| Formula | Space group | System | Functional | Remark | Result |
|---|---|---|---|---|---|
| amorphous indium gallium oxide with an atomic In:Ga ratio of 1:2 | - | Ga atom (bonded to 6 O; to 5 O without the defect; 2.91 Å from the defect) at interstitial H (charge -1; as a hydroxyl; nearest metals In at 2.5 Å, In at 2.5 Å, In at 2.5 Å, Ga at 2.9 Å and Ga at 3.1 Å) | r2SCAN | not checked against measurements; a learned potential made the glass; metals trap two of the electrons, and in HSE06 such forms are almost never as stable as charge +1; includes a lasting rearrangement of the glass; without the cell's charged background, about 0.2 eV higher per unit of positive charge; with the core hole its sign may differ | initial-state Ga 1s core-level binding energy shift relative to the Ga average in the defect-free film -0.08 eV; change in the atom's initial-state Ga 1s binding energy on introducing the defect 0.13 eV |
| the reaction SiHF2* → SiHF* + F* on Si-terminated Mo5Si3(110) | - | - | RPBE//rev-vdW-DF2 | - | reaction barrier measured from the adsorbed reactant 1.10 eV |
| HfB₂ | P6/mmm | Naᵢ | RPBE on r2SCAN geometries | not checked against measurements; may not be converged with the cell's size | heat of solution of Na from bulk sodium 12.68 eV |
| Cu-on-Ga substitutional defect near the amorphous Al₂O₃/amorphous InGa₃Zn₂O₈ heterointerface | - | 0.4 Å from interface 1 in a-InGa₃Zn₂O₈, coordinated by 4 O | HSE06 | one site in one model; a metastable level; includes rebonding | E − EV of amorphous InGa₃Zn₂O₈ for the vertical 0 → -1 transition 2.62 eV; energy gained by relaxing the defect in charge state -1 from the geometry of charge state 0 1.33 eV; E − EV of amorphous InGa₃Zn₂O₈ for the vertical -1 → 0 transition 0.33 eV; energy gained by relaxing the defect in charge state 0 from the geometry of charge state -1 0.96 eV; mass-weighted displacement ΔQ between charge states 0 and -1 4.2 amu^½ Å |
| rutile SnO₂ | - | Feᵢ, net charge: +3, number of unpaired electrons: 5 | HSE06 (partly with r2SCAN force constants) + T-matrix | not checked against measurements; the defect's scattering is probably a little low; a charged defect's resonance can depend on the cell's size; leaves out scattering by the defect's spin or reorientation | lowest resonance frequency of phonon scattering from scattering phase shifts, sharp and broad resonances alike 2.0 THz |
| bixbyite Y₂O₃ | - | F_O–F_O center, charge -1, spin 1/2, about C1 symmetry, nucleus: F with 4 Y at 2.34 to 2.49 Å and 1 F at 2.49 Å, part of the defect, 2.34 Å from the atom with the most spin | PBEsol on HSE06 geometries | - | integrated spin magnetization in the atom's Voronoi volume 0.005 electrons |
| amorphous indium gallium oxide with an atomic In:Ga ratio of 2:1 | - | O atom (bonded to 4 In at 2.18 to 2.38 Å), quenched sample no. 4, free of defects | LAK on r2SCAN geometries | such values missed their lab check; a learned potential made the glass | ¹⁷O C_Q -2.85 MHz |
| gaseous WSCl | - | name: chlorosulfidotungsten | G0W0@ωB97X-D3(BJ)//ωB97X-D3(BJ) | not checked against measurements | binding energy of the occupied level numbered 7 from the HOMO, degenerate sets counted once 12.5 eV; binding energy of the occupied level numbered 8 from the HOMO, degenerate sets counted once 12.7 eV; binding energy of the occupied level numbered 9 from the HOMO, degenerate sets counted once 13.9 eV; binding energy of the occupied level numbered 10 from the HOMO, degenerate sets counted once 20.8 eV; binding energy of the occupied level numbered 11 from the HOMO, degenerate sets counted once 24.9 eV |
| ZnGaInO₄ | - | knocked-on oxygen atom, layered, Ga/Zn-ordered structure, axes b < a < c, bonded to 3 In and 1 Zn, 182-atom cell at 0 K, kicked about 3° off [001], 60° from pointing at a bonded neighbour, on a line that passes 1.7 Å from the Zn atom 4.1 Å ahead, one trajectory after a recoil of 14.3 eV | HSE06 on r2SCAN geometries | not checked against measurements | stored energy of the relaxed damage 6.02 eV |
| isolated slab with 6 metal-atom layers built from bulk ferroelectric Pca21 ZrO₂ in the (001) orientation | - | c-axis polar slab, 1×2 periodicity, 2 × (OH⁻ on the positive, H⁺ on the negative face), 1 Y_Zr plus 1 H_i per 53 Å² cell, dopants in the top cation layer of the P+ surface | r2SCAN+rVV10 | not checked against measurements; includes a lasting rearrangement of the host | E_sol (bixbyite Y₂O₃ and H₂O consumed, monoclinic ZrO₂ released) -1.178 eV per Y |
| Cu₂O(111) (initially clean) + 4.8 HBr(ads) per nm² | - | removal of one surface atom as H2O(g), 1.24 nm^2 surface supercell | r2SCAN+rVV10 | not checked against measurements; a rebuilt layer, which a real surface needn't reach; an upper bound | minimum removal energy over the sites sampled, any ligands coming from the surface 0.67 eV |
| a-In–Ga–Zn–O with cation ratio In:Ga:Zn = 2:3:1 | - | Zn atom (bonded to 5 O; to 4 O without the defect; 2.42 Å from the defect) at interstitial H (charge -1; as a hydroxyl; nearest metals Zn at 2.3 Å, Zn at 2.4 Å, Ga at 2.5 Å, Ga at 2.6 Å and Zn at 2.7 Å) | r2SCAN | such values missed their lab check; a learned potential made the glass; metals trap two of the electrons, and in HSE06 such forms are almost never as stable as charge +1 | electric quadrupole interaction constant C_Q(⁶⁷Zn) -11.3 MHz; quadrupolar asymmetry parameter ηQ 0.80 |
| Ga/V co-substituted Pca2₁ ZrO₂ (Ga on 3.12% of cation sites, V on 3.12% of cation sites) | - | fully relaxed Zr₃₀GaVO₆₄ supercell, one special quasi-random structure | r2SCAN+rVV10 | - | cell volume normalised by the number of cation sites 33.86 Å3; mean polar displacement of the anions from their fluorite sites 0.248 Å |
| Sb on Ta's site in amorphous Ta4N | - | mean over sites | RPBE on r2SCAN geometries | not checked against measurements; a learned potential made the glass; other atoms move most in some hops; some hops differ from the host atom's; only 2 sites gave a value; sites were chosen for an easy hop of the host's atom | vacancy-mechanism activation energy referenced to Ta self-diffusion, ΔEm − Eb with Eb positive for attraction 0.09 eV |
| a-In–Ga–Zn–O with cation ratio In:Ga:Zn = 10:1:1 | - | O atom (bonded to 4 In; 2.52 Å from the defect) at interstitial H (charge -1; as H on metal; nearest metals In at 1.8 Å, Ga at 2.3 Å, In at 2.9 Å, In at 2.9 Å and In at 3.7 Å) | HSE06 on r2SCAN geometries | such values missed their lab check; a learned potential made the glass; usually not the lowest form at this charge; the sign means little, as η is near 1 | ¹⁷O C_Q -3.75 MHz |
| m-ZrO₂ | - | Vac_O–Nb_Zr center, charge +1, on the O site with 3 Zr at 2.05 to 2.16 Å, atom: Zr with 6 O at 2.03 to 2.27 Å, 2.1 Å from the defect | r2SCAN ΔSCF | such values missed their lab check, which had only other elements | Zr 3d XPS chemical shift relative to the defect-free host -0.55 eV; initial-state contribution to the Zr 3d core-level shift relative to the perfect crystal 0.08 eV; core-hole screening component of the zirconium 3d XPS chemical shift vs. the defect-free crystal -0.63 eV |
| SiH₃SiHSiH₃ on Ni/Si-terminated NiSi(111) with preadsorbed acac (1.9 nm⁻²) | - | 1.54 nm² cell, acac: acetylacetonate | rev-vdW-DF2 | - | minimum Si(ads)-Si(surf) bond distance 2.33 Å; shortest Si–Ni bond length between adsorbate and surface 2.60 Å; shortest H–Ni bond length between adsorbate and surface 1.70 Å; length of the longest Si-H bond within the adsorbed species 1.60 Å; d(Si–Si) in the adsorbate 2.36 Å |
| a-In–Ga–Zn–O with cation ratio In:Ga:Zn = 2:1:2 | - | O atom (bonded to 3 In at 2.10 to 2.15 Å), quenched sample no. 6, free of defects | LAK on r2SCAN geometries | such values missed their lab check; a learned potential made the glass | ¹⁷O C_Q 2.72 MHz |
| 2H-MoSe₂ | - | Mn_Mo | r2SCAN+rVV10 with HSE06 band edges | less sure for a partly filled d or f shell; this method missed its lab check | (1−/0) thermodynamic transition level above the valence band edge 0.85 eV; (1−/0) thermodynamic transition level below the conduction band edge 0.55 eV |
| polar orthorhombic (Pca21) HfO2 with Mg on 3.12% of the cation sites, compensating vacancies on 1.56% of the O sites and uncompensated vacancies on 1.56% of the O sites | - | stress-free, one quasi-random Hf31MgO62 cell | r2SCAN | not checked against measurements | a-axis lattice constant 5.234 Å; cell parameter b 5.024 Å; cell length c 5.063 Å |
| Sn(CH₃)₃F + HF → Sn(CH₃)₂F₂ + CH₄ (gas-phase protonolysis) | - | - | PBE0-D3(BJ)//ωB97X-D3(BJ) | the same calculation in ωB97M-V missed its lab check on activation energies | Δ‡H at 298 K (singlet PES, referenced to separated reactants) 63.5 kJ/mol |
| SiH₂Cl₂* → SiH₂Cl* + Cl* on NbSi₂(10-12), Si-terminated, 7.8 CH₃ nm⁻² precoverage | - | cell cross-section 1.53 nm^2 | rev-vdW-DF2 | this method missed its lab check on clean surfaces' barriers; the surface itself rearranges; the layer rearranges into a higher form than its reference, and a lower one may exist; may include a further rebuilding of the surface; it binds differently on the clean surface | ΔEa,app (covered − clean), with gas-phase reference states 1.34 eV |
| aqueous cleavage of the Si-Ge bond of SiH2-Ge on an edge of a ten-atom cage cut from silicon and capped with H, as on a (100) face, with Si elsewhere (a cluster model of SiGe) by OH⁻ | - | with 3 extra water molecules treated explicitly, 1 mol L⁻¹ etchant, direct pathway involving no adduct | ωB97M-V/C-PCM//B3LYP-D4 | this method missed its lab check | complexation free energy at 25 °C (reactant complex minus separated reactants) 43.3 kJ/mol; G(TS1) − G(separated reactants) at 25 °C (forming Si–O and breaking Si–Ge with H transfer) 49.2 kJ/mol; Gibbs free energy of the intermediate (bond cleaved, new group on the central atom) relative to the separated reactants at 25 °C -7.6 kJ/mol; free energy of the hydrogen-transfer transition state TS2 with respect to the isolated reactants at 25 °C 18.2 kJ/mol; ΔG of the product complex vs. separated reactants (25 °C) -29.1 kJ/mol |
| the reaction WF6* + Al* → WF5* + AlF* on W(110) | - | - | r2SCAN+rVV10//rev-vdW-DF2 | the same calculation in rev-vdW-DF2 missed its lab check; an adsorbed state has a lower form, perhaps behind a barrier; the saddle is only one stage's, and another may be higher; DFT didn't follow the whole path | ETS − EIS, with the reactants adsorbed separately as the initial state 0.40 eV |
| a-In–Ga–Zn–O with cation ratio In:Ga:Zn = 4:2:3 | - | Zn atom (neighbours O at 1.91, 1.97, 1.99 and 2.00 Å; nearest metal Ga at 2.97 Å; 3.87 Å from the defect) at an O vacancy holding one H (charge 0; as H on metal; the missing O was bonded to 1 In, 1 Ga and 1 Zn; nearest metals Ga at 2.1 Å, Zn at 2.2 Å, In at 2.5 Å, Zn at 3.0 Å and Zn at 3.5 Å) | r2SCAN | a learned potential made the glass; it may ionize in a larger cell; this form is never the stable one in HSE06 | spin-up minus spin-down s-electron count in the atomic PAW sphere 0.004 electrons; p spin population ρp inside the atom's PAW sphere 0.004 electrons; l = 2 spin population in the atom's PAW augmentation sphere 0.002 electrons |
| amorphous In-Zn oxide (In:Zn = 5:1) | - | O atom (bonded to 3 In and 1 Zn; to 3 In without the defect; 2.66 Å from the defect) at interstitial H (charge -1; as H on metal; nearest metals In at 1.8 Å, In at 1.9 Å, In at 3.0 Å, In at 3.5 Å and Zn at 3.6 Å) | HSE06 on r2SCAN geometries | such values missed their lab check; a learned potential made the glass; usually not the lowest form at this charge | ¹⁷O C_Q 2.97 MHz |
| third intermediate in the aqueous cleavage of the Si-N bond of Si(NH2)(OH)2-NH2 (a cluster model of silicon nitride) by two HF | - | 3 further explicit waters, etchant at 1 mol/L, its parts already together, associative path; at this point: adduct | B3LYP-D4/C-PCM | - | interatomic distance r(Si-N) for the bond to the departing group 1.952 Å |
| reaction HCOOH* → HCO* + OH* on Ru(0001) precovered with 3.1 Me-amd per nm² | - | 1.59 nm² cell, Me-amd: N,N'-dimethylacetamidinate | harmonic transition-state theory on optB88-vdW//rev-vdW-DF2 | the same calculation in rev-vdW-DF2 missed its lab check on clean surfaces' barriers; any barrier to entering the layer is left out | base-10 logarithm of the reaction probability per incident gas molecule at 300 °C, if not blocked by the layer -4.5 |
| a-In–Ga–Zn–O with cation ratio In:Ga:Zn = 5:1:6 | - | Zn atom (bonded to 4 O; 3.32 Å from the defect) at an O vacancy (charge 0; the missing O was bonded to 1 In, 1 Ga and 2 Zn; nearest metals Ga at 1.4 Å, Zn at 1.6 Å, Zn at 1.7 Å, In at 2.7 Å and Zn at 3.3 Å) | HSE06 on r2SCAN geometries | such values missed their lab check; a learned potential made the glass; the sign means little, as η is near 1 | electric quadrupole interaction constant C_Q(⁶⁷Zn) 17.4 MHz |
| tetragonal SrTiO3 | I4/mcm | Mn on Ti's site, charge -2, spin 5/2, about Ci symmetry, nucleus: O with 1 Ti at 1.81 Å, 1 Mn at 2.08 Å and 4 Sr at 2.66 to 2.85 Å, 2.08 Å from the atom with the most spin, mean of 6 alike | HSE06 | some of the distortion may be the host's own; the sign means little, as η is near 1 | eQV_zz/h at the ¹⁷O nucleus -0.29 MHz; electric field gradient asymmetry parameter 0.93 |
| amorphous indium gallium oxide with an atomic In:Ga ratio of 1:5 | - | O atom (bonded to 1 In and 2 Ga at 1.82 to 2.21 Å) (the 3rd highest in coupling of 3 such), quenched sample no. 6, free of defects | r2SCAN with semicore states | such values missed their lab check; a learned potential made the glass | ¹⁷O C_Q 4.29 MHz |
| the reaction HCHO* → HCO* + H* on Ir(111) precovered with 7.8 Cl per nm² | - | 1.03 nm² cell | harmonic transition-state theory on optB88-vdW//rev-vdW-DF2 | the same calculation in rev-vdW-DF2 missed its lab check on clean surfaces' barriers; the layer rearranges into a higher form than its reference, and a lower one may exist; an adsorbed state may be short-lived; the search may have missed a lower arrangement of the layer | log10 of the forward rate coefficient in s⁻¹ at 200 °C 9.5; log10 of the forward rate coefficient in s⁻¹ at 300 °C 10.0; log10 of the forward rate coefficient in s⁻¹ at 400 °C 10.4 |